1. bare Mo(110), surface Mo atom (bonded to H and 10 Mo, and to C of the adsorbate; level with the adsorbate-free surface's top heavy atom) beside intact adsorbed butanal, coverage 0.89 per nm²: PBEsol ΔSCF on r2SCAN+rVV10 geometries (remark: its lab check passed, but had no case like this) Fermi-referenced Mo 3d5/2 XPS binding energy calibrated to a single measured peak 227.69 eV, E_B(Mo 3d5/2) − E_B(substrate Mo 3d5/2) -0.21 eV
2. dried amorphous SiO2 substrate with exposed, strained silicon sites and 1.4 × 10¹⁴ free OH groups per cm², Mo atom (in Cl4MoO; bonded to O and 4 Cl, and to O of the surface) of reacted MoOCl4 (inserted into a surface Si-O bond), coverage = 0.69/nm2: PBEsol ΔSCF on r2SCAN+rVV10 geometries (remark: its lab check passed, but had no case like this; one small patch, and a learned potential made the glass; the surface is metastable, as it has a lower form; its calibration, in a metal, may not carry over; other products may be lower; less sure, as electrons probably drifted into a level that the hole pulls down; functionals disagree widely; less sure for a transition metal in a compound) BE(Mo 3d5/2) relative to E_vac of the surface prior to adsorption (single-line experimental calibration) 238.78 eV
3. clean (110)-oriented NiAl surface, Mo atom (bonded to 5 Cl, and to Ni of the surface) of intact adsorbed MoCl5, coverage = 1.08/nm2: RPBE ΔSCF on r2SCAN+rVV10 geometries (remark: its lab check passed, but had no case like this; may be in another magnetic state; its calibration, in a metal, may not carry over; about the mean of a spin-split line; less sure for a transition metal in a compound) Fermi-referenced Mo 3d5/2 XPS binding energy calibrated to a single measured peak 227.96 eV
4. bare β-Mo2N (001) surface, surface Mo atom (bonded to 3 N; 2.2 Å below the surface's top heavy atom; one of 16 alike): PBEsol ΔSCF on r2SCAN+rVV10 geometries (remark: its lab check passed, but had no case like this; its calibration, in a metal, may not carry over) Fermi-referenced Mo 3d5/2 XPS binding energy calibrated to a single measured peak 228.07 eV
5. gaseous tetrachlorooxomolybdenum (MoOCl4), Mo atom (bonded to O and 4 Cl), molecule in isolation: RPBE ΔSCF on r2SCAN+rVV10 geometries (remark: its lab check passed, but lacked some of these elements; its calibration, in a metal, may not carry over; functionals disagree widely; less sure for a transition metal in a compound) Mo 3d5/2 core-electron binding energy (CEBE) relative to vacuum after calibration to a single measured line 239.56 eV
6. bare monoclinic HfO2(001), Mo atom (bonded to 2 O and 2 Cl, and to 2 O of the surface) of intact adsorbed MoO2Cl2, coverage 0.95 per nm²: HSE06 ΔSCF on r2SCAN+rVV10 geometries (remark: its lab check passed, but had no case like this; the surface is metastable, as it has a lower form; partly dissociated, with a bond stretched by over 18%; its calibration, in a metal, may not carry over; at best metastable, as a reacted form is lower; a bond of the surface opens; less sure, as electrons probably drifted into a level that the hole pulls down; functionals disagree widely; less sure for a transition metal in a compound) BE(Mo 3d5/2) relative to E_vac of the surface prior to adsorption (single-line experimental calibration) 238.87 eV